First-principles data

crystal	space group	theory	remark	result
rhombohedral HfZrRh₂Sb₂	R3m, #160	DFT-r2SCAN	signs depend on the cell's orientation	electronic EO coefficient r33^el 1.13 pm/V; electronic EO coefficient r22^el -0.78 pm/V; electronic EO coefficient r13^el -0.55 pm/V; electronic EO coefficient r51^el -0.55 pm/V
monoclinic AsSe₂	C2, #5	r2SCAN and r2SCAN+rVV10	signs depend on the cell's orientation	electronic EO coefficient r22^el 7.91 pm/V; electronic EO coefficient r12^el -1.09 pm/V; electronic EO coefficient r32^el 0.44 pm/V; electronic EO coefficient r43^el 0.28 pm/V; electronic EO coefficient r52^el 0.42 pm/V; electronic EO coefficient r41^el 0.48 pm/V
β-AgAlO₂	-	DFT-r2SCAN	signs depend on the cell's orientation	electronic EO coefficient r33^el 3.44 pm/V; electronic EO coefficient r23^el -0.91 pm/V; electronic EO coefficient r42^el -0.90 pm/V; electronic EO coefficient r51^el -0.68 pm/V; electronic EO coefficient r13^el -0.69 pm/V
monoclinic Cu₂MgSiTe₃S	Cm, #8	r2SCAN and r2SCAN+rVV10	signs depend on the cell's orientation	electronic EO coefficient r42^el -3.55 pm/V; electronic EO coefficient r23^el -3.81 pm/V; electronic EO coefficient r51^el 2.06 pm/V; electronic EO coefficient r13^el 2.37 pm/V; electronic EO coefficient r33^el -1.43 pm/V; electronic EO coefficient r53^el 0.77 pm/V